First-principles data

Nickel replacing aluminum in wurtzite AlN (space group P6₃mc) (minimum-energy configuration at every charge state) was studied in DD-r²SCAN (remark: not checked against measurements), where its P_min (q = 0), lowest principal value of the elastic dipole tensor Pij (P > 0 for expansion) equals 1.7 eV, its second-largest principal component of the elastic dipole tensor for charge state 0 (positive if the defect expands the lattice) equals 1.7 eV and its largest principal value of the elastic dipole tensor in charge state 0 (positive for lattice expansion) equals 2.1 eV.
Palladium replacing aluminum in α-Al₂O₃ (minimum-energy configuration at every charge state) was studied in HSE06 hybrid DFT (remark: the supercell may bias an open shell's anisotropy; not checked against measurements), where its P_min (q = 0), lowest principal value of the elastic dipole tensor Pij (P > 0 for expansion) equals 9.0 eV, its second-largest principal component of the elastic dipole tensor for charge state 0 (positive if the defect expands the lattice) equals 9.7 eV and its largest principal value of the elastic dipole tensor in charge state 0 (positive for lattice expansion) equals 16.3 eV.
Cl on C's site next to interstitial O in 4H-SiC (space group P63mc) (in its lowest form at each charge) was studied in HSE06 hybrid DFT (remark: not checked against measurements), where its P_min (q = +3, EF at VBM), lowest principal value of the elastic dipole tensor Pij (P > 0 for expansion) equals 11.4 eV, its intermediate principal component of the defect elastic dipole in charge state +3, Fermi energy at the valence-band maximum, positive for a defect that expands the host equals 28.9 eV and its P_max(q = +3, EF = E_VBM), largest eigenvalue of the elastic dipole tensor (positive = expansion) equals 47.8 eV.
Within r2SCAN meta-GGA, interstitial Co in HfO2 (space group Pca21) (in the lowest form on its migration path) (remark: the supercell may bias an open shell's anisotropy; not checked against measurements) is found to have a P_min (q = +3, EF at VBM), lowest principal value of the elastic dipole tensor Pij (P > 0 for expansion) of 12.0 eV, an intermediate principal component of the defect elastic dipole in charge state +3, Fermi energy at the valence-band maximum, positive for a defect that expands the host of 15.8 eV and a P_max(q = +3, EF = E_VBM), largest eigenvalue of the elastic dipole tensor (positive = expansion) of 37.7 eV.
Within GGA-PBEsol, a sodium–vacancy defect pair (Na_Mg–Vac_Mg) in magnesium oxide (MgO) (space group Fm3̄m) (most stable configuration on the diffusion path) (remark: the pair may not be bound; a rival form or path lies close; not checked against measurements) is found to have a P_min (q = -3, EF at VBM), lowest principal value of the elastic dipole tensor Pij (P > 0 for expansion) of 12.0 eV, an intermediate principal component of the defect elastic dipole in charge state -3, Fermi energy at the valence-band maximum, positive for a defect that expands the host of 12.2 eV and a P_max(q = -3, EF = E_VBM), largest eigenvalue of the elastic dipole tensor (positive = expansion) of 14.0 eV.
Within r2SCAN meta-GGA, a nitrogen–vacancy defect pair (N_O–Vac_O) in zincite (ZnO) (minimum-energy configuration at every charge state) (remark: not checked against measurements) is found to have a P_min (q = +1, EF at VBM), lowest principal value of the elastic dipole tensor Pij (P > 0 for expansion) of 9.7 eV, an intermediate principal component of the defect elastic dipole in charge state +1, Fermi energy at the valence-band maximum, positive for a defect that expands the host of 11.8 eV and a P_max(q = +1, EF = E_VBM), largest eigenvalue of the elastic dipole tensor (positive = expansion) of 12.9 eV.
Interstitial Ta in diamond cubic Si (space group Fd-3m) (in the lowest form on its migration path) was studied in GGA-PBEsol (remark: the same calculation in r2SCAN missed its lab check), where its P_min (q = +1, EF at VBM), lowest principal value of the elastic dipole tensor Pij (P > 0 for expansion) equals 3.7 eV, its intermediate principal component of the defect elastic dipole in charge state +1, Fermi energy at the valence-band maximum, positive for a defect that expands the host equals 3.7 eV and its P_max(q = +1, EF = E_VBM), largest eigenvalue of the elastic dipole tensor (positive = expansion) equals 4.9 eV.
Within r2SCAN meta-GGA, cobalt replacing boron in BN (space group F4̄3m) (minimum-energy configuration at every charge state) (remark: the spin is unsure; not checked against measurements) is found to have a P_min (q = 0), lowest principal value of the elastic dipole tensor Pij (P > 0 for expansion) of 14.5 eV, a second-largest principal component of the elastic dipole tensor for charge state 0 (positive if the defect expands the lattice) of 23.7 eV and a largest principal value of the elastic dipole tensor in charge state 0 (positive for lattice expansion) of 23.7 eV.